Calculated properties

At the DFT-LDA level, Mg/Si co-substituted wurtzite GaN with cation-site fractions of 16.7% Mg and 16.7% Si (zero stress, single Ga32Mg8Si8N48 SQS, homogeneous polarization switching via the nonpolar h-BN-like phase) (remark: the same calculation in r2SCAN+rVV10 missed its lab check; real films switch at far lower fields) shows an intrinsic coercive field from max. dE/dP along the path, forward switching of 41.6 MV/cm and an ideal coercive field from the steepest point of the switching energy profile, backward of 42.6 MV/cm.

At the GGA-PBEsol level, wurtzite AlN with 41.7% Sc on the cation sublattice ((0001) film, 0% biaxial strain, Al28Sc20N48 SQS cell, homogeneous polarization switching via the h-BN-like structure) (remark: the same calculation in r2SCAN+rVV10 missed its lab check; real films switch at far lower fields) shows an intrinsic coercive field from max. dE/dP along the path, forward switching of 13.6 MV/cm and an ideal coercive field from the steepest point of the switching energy profile, backward of 13.8 MV/cm.

According to r²SCAN, polar orthorhombic (Pca21) ZrO2 with Ca on 3.12% of the cation sites and compensating vacancies on 1.56% of the O sites ((111) film at 0% biaxial strain, one quasi-random Zr31CaO63 cell, uniform polarization reversal with oxygen crossing the cation planes, through Pbcm) (remark: the same calculation in r2SCAN+rVV10 missed its lab check; real films switch at far lower fields) has an intrinsic coercive field from max. dE/dP along the path, forward switching of 16.3 MV/cm and an ideal coercive field from the steepest point of the switching energy profile, backward of 15.3 MV/cm.

According to DFT-LDA, polar orthorhombic (Pca21) HfO2 with Ce on 6.25% of the cation sites (stress-free, one quasi-random Hf30Ce2O64 cell, uniform polarization reversal with oxygen crossing the cation planes, through Pbcm) (remark: the same calculation in r2SCAN+rVV10 missed its lab check; real films switch at far lower fields) has an intrinsic coercive field from max. dE/dP along the path, forward switching of 19.5 MV/cm and an ideal coercive field from the steepest point of the switching energy profile, backward of 19.9 MV/cm.

At the GGA-PBEsol level, polar orthorhombic Hf0.5Zr0.5O2 (space group Pca2_1) with 6.25% of the cations replaced by V and 3.12% of the anions replaced by N (zero external stress, single Hf15Zr15V2O62N2 SQS cell, concerted ferroelectric switching via tetragonal geometry) (remark: the same calculation in r2SCAN+rVV10 missed its lab check; real films switch at far lower fields) shows an intrinsic coercive field from max. dE/dP along the path, forward switching of 11.1 MV/cm and an ideal coercive field from the steepest point of the switching energy profile, backward of 15.6 MV/cm.

At the DFT-LDA level, polar orthorhombic (Pca21) Hf0.5Zr0.5O2 with In on 12.5% of the cation sites and Nb on 12.5% of the cation sites (stress-free, one quasi-random Hf12Zr12In4Nb4O64 cell, uniform polarization reversal with oxygen crossing the cation planes, through Pbcm) (remark: the same calculation in r2SCAN+rVV10 missed its lab check; real films switch at far lower fields) shows an intrinsic coercive field from max. dE/dP along the path, forward switching of 16.5 MV/cm and an ideal coercive field from the steepest point of the switching energy profile, backward of 15.2 MV/cm.

At the r2SCAN+rVV10 level, Ce-doped polar orthorhombic (Pca2_1) ZrO2 with Ce on 12.5% of cation sites, the dopants filling adjacent cation planes normal to the polar phase's c axis in turn (Zr28Ce4O64 cell at zero stress, coherent polarization reversal along the Pbcm pathway, O ions moving across the cation planes) (remark: this method missed its lab check; real films switch at far lower fields) shows an intrinsic coercive field from max. dE/dP along the path, forward switching of 12.7 MV/cm and an ideal coercive field from the steepest point of the switching energy profile, backward of 12.7 MV/cm.

According to DFT-LDA, Hf0.5Zr0.5O2:(Ga,Ta) in the polar Pca2₁ phase, on 3.12% and 3.12% of cation sites respectively (zero external stress, single Hf15Zr15GaTaO64 SQS cell, concerted ferroelectric switching via tetragonal geometry) (remark: the same calculation in r2SCAN+rVV10 missed its lab check; real films switch at far lower fields) has an intrinsic coercive field from max. dE/dP along the path, forward switching of 11.5 MV/cm and an ideal coercive field from the steepest point of the switching energy profile, backward of 11.8 MV/cm.

At the r²SCAN level, polar orthorhombic (Pca21) Hf0.5Zr0.5O2 with Sc on 6.25% of the cation sites and compensating vacancies on 1.56% of the O sites (uniform switching with polar-spacer interchange, (111) film, ε_biax = +1%, one quasirandom Hf15Zr15Sc2O63 cell) (remark: the same calculation in r2SCAN+rVV10 missed its lab check; real films switch at far lower fields) shows an intrinsic coercive field from max. dE/dP along the path, forward switching of 10.5 MV/cm and an ideal coercive field from the steepest point of the switching energy profile, backward of 10.1 MV/cm.

According to r2SCAN+rVV10, Hf0.5Zr0.5O2:(Lu,Nb) in the polar Pca2₁ phase, on 12.5% and 12.5% of cation sites respectively (stress-free cell, one SQS of composition Hf12Zr12Lu4Nb4O64, uniform +P to -P reversal, polar ↔ spacer layers) (remark: this method missed its lab check; another path to the same state is lower; real films switch at far lower fields) has an intrinsic coercive field from max. dE/dP along the path, forward switching of 13.2 MV/cm and an ideal coercive field from the steepest point of the switching energy profile, backward of 13.7 MV/cm.

According to GGA-PBEsol, wurtzite AlN with 33.3% In on the cation sublattice ((0001) film, -1% biaxial strain, Al32In16N48 SQS cell, homogeneous polarization switching via the h-BN-like structure) (remark: the same calculation in r2SCAN+rVV10 missed its lab check; real films switch at far lower fields) has an intrinsic coercive field from max. dE/dP along the path, forward switching of 44.8 MV/cm and an ideal coercive field from the steepest point of the switching energy profile, backward of 45.0 MV/cm.

According to GGA-PBEsol, polar orthorhombic (Pca21) HfO2 with Ca on 3.12% of the cation sites and compensating vacancies on 1.56% of the O sites ((111) layer under equibiaxial strain of +2%, one Hf31CaO63 special quasi-random cell, domain-wall-free polarization reversal through the tetragonal phase) (remark: the same calculation in r2SCAN+rVV10 missed its lab check; the tetragonal structure is no minimum here, so the path may pass by others; real films switch at far lower fields) has an intrinsic coercive field from max. dE/dP along the path, forward switching of 11.8 MV/cm and an ideal coercive field from the steepest point of the switching energy profile, backward of 8.4 MV/cm.

At the r²SCAN level, wurtzite Al0.67Sc0.33N with 8.33% Y on the cation sublattice ((0001) film, +3% biaxial strain, Al28Sc16Y4N48 SQS cell, homogeneous polarization switching via the h-BN-like structure) (remark: the same calculation in r2SCAN+rVV10 missed its lab check; real films switch at far lower fields) shows an intrinsic coercive field from max. dE/dP along the path, forward switching of 11.0 MV/cm and an ideal coercive field from the steepest point of the switching energy profile, backward of 11.2 MV/cm.

According to r²SCAN, polar orthorhombic (Pca21) Hf0.5Zr0.5O2 with Pb on 9.38% of the cation sites and compensating vacancies on 4.69% of the O sites (stress-free, one Zr15Hf14Pb3O61 SQS, homogeneous ferroelectric reversal, oxygen shifting across the cation planes via the Pbcm phase) (remark: the same calculation in r2SCAN+rVV10 missed its lab check; real films switch at far lower fields) has an intrinsic coercive field from max. dE/dP along the path, forward switching of 14.9 MV/cm and an ideal coercive field from the steepest point of the switching energy profile, backward of 15.6 MV/cm.

At the r2SCAN+rVV10 level, polar orthorhombic (space group No. 29) Hf0.5Zr0.5O2 with Ca on 3.12% of cation sites, compensating V_O on 1.56% and uncompensated V_O on 1.56% of O sites (stress-free, one Zr16Hf15CaO62 SQS, homogeneous ferroelectric reversal, oxygen shifting across the cation planes via the Pbcm phase) (remark: this method missed its lab check; real films switch at far lower fields) shows an intrinsic coercive field from max. dE/dP along the path, forward switching of 16.4 MV/cm and an ideal coercive field from the steepest point of the switching energy profile, backward of 16.0 MV/cm.

At the r²SCAN level, wurtzite-structure AlN alloyed with In at 25% cation-site occupancy, In atoms filling entire columns along c (unstressed, Al36In12N48 simulation cell, collective (uniform) polarization switching through a layered hexagonal intermediate structure) (remark: the same calculation in r2SCAN+rVV10 missed its lab check; real films switch at far lower fields) shows an intrinsic coercive field from max. dE/dP along the path, forward switching of 40.5 MV/cm and an ideal coercive field from the steepest point of the switching energy profile, backward of 40.5 MV/cm.

At the r2SCAN+rVV10 level, o-Hf0.5Zr0.5O2 (Pca2₁, polar) ((001)-oriented film at -3% epitaxial strain, biaxial, one Hf16Zr16O64 special quasirandom structure, uniform switching through the Pbcm phase, oxygen ions passing through the cation planes) (remark: this method missed its lab check; real films switch at far lower fields) shows an intrinsic coercive field from max. dE/dP along the path, forward switching of 18.5 MV/cm and an ideal coercive field from the steepest point of the switching energy profile, backward of 18.6 MV/cm.

At the GGA-PBEsol level, Hf0.5Zr0.5O2:(Sc,Ta) in the polar Pca2₁ phase, on 6.25% and 6.25% of cation sites respectively (stress-free, one Hf14Zr14Sc2Ta2O64 SQS, homogeneous ferroelectric reversal, oxygen shifting across the cation planes via the Pbcm phase) (remark: the same calculation in r2SCAN+rVV10 missed its lab check; real films switch at far lower fields) shows an intrinsic coercive field from max. dE/dP along the path, forward switching of 16.3 MV/cm and an ideal coercive field from the steepest point of the switching energy profile, backward of 16.2 MV/cm.

According to DFT-LDA, wurtzite AlN with Sc on 37.5% of the cation sites (stress-free, one quasi-random Al30Sc18N48 cell, uniform polarization reversal through the layered hexagonal structure) (remark: the same calculation in r2SCAN+rVV10 missed its lab check; probably an upper bound; real films switch at far lower fields) has an intrinsic coercive field from max. dE/dP along the path, forward switching of 5.7 MV/cm and an ideal coercive field from the steepest point of the switching energy profile, backward of 5.8 MV/cm.

According to GGA-PBEsol, polar orthorhombic (Pca21) ZrO2 with Fe on 12.5% of the cation sites and compensating vacancies on 3.12% of the O sites (stress-free cell, one SQS of composition Zr28Fe4O62, uniform +P to -P reversal, polar ↔ spacer layers) (remark: the same calculation in r2SCAN+rVV10 missed its lab check; real films switch at far lower fields) has an intrinsic coercive field from max. dE/dP along the path, forward switching of 8.6 MV/cm and an ideal coercive field from the steepest point of the switching energy profile, backward of 5.2 MV/cm.

According to DFT-LDA, o-HfO2 (Pca2₁, polar) (coherent (nucleation-free) switching with polar-spacer role reversal, (011) film, +2% biaxial strain) (remark: the same calculation in r2SCAN+rVV10 missed its lab check; real films switch at far lower fields) has an intrinsic coercive field from max. dE/dP along the path, forward switching of 18.3 MV/cm and an ideal coercive field from the steepest point of the switching energy profile, backward of 18.3 MV/cm.

At the DFT-LDA level, wurtzite AlN with 16.7% Y on the cation sublattice ((0001) film, -2% biaxial strain, Al40Y8N48 SQS cell, homogeneous polarization switching via the h-BN-like structure) (remark: the same calculation in r2SCAN+rVV10 missed its lab check; real films switch at far lower fields) shows an intrinsic coercive field from max. dE/dP along the path, forward switching of 41.1 MV/cm and an ideal coercive field from the steepest point of the switching energy profile, backward of 40.6 MV/cm.

At the DFT-LDA level, wurtzite AlN with Ga on 33.3% of the cation sites (stress-free, one quasi-random Al32Ga16N48 cell, uniform polarization reversal through the layered hexagonal structure) (remark: the same calculation in r2SCAN+rVV10 missed its lab check; real films switch at far lower fields) shows an intrinsic coercive field from max. dE/dP along the path, forward switching of 37.2 MV/cm and an ideal coercive field from the steepest point of the switching energy profile, backward of 37.2 MV/cm.

At the r2SCAN+rVV10 level, polar orthorhombic (space group No. 29) HfO2 with Y on 6.25% of cation sites, compensating V_O on 1.56% and uncompensated V_O on 1.56% of O sites (zero external stress, single Hf30Y2O62 SQS cell, concerted ferroelectric switching via tetragonal geometry) (remark: this method missed its lab check; real films switch at far lower fields) shows an intrinsic coercive field from max. dE/dP along the path, forward switching of 14.9 MV/cm and an ideal coercive field from the steepest point of the switching energy profile, backward of 12.9 MV/cm.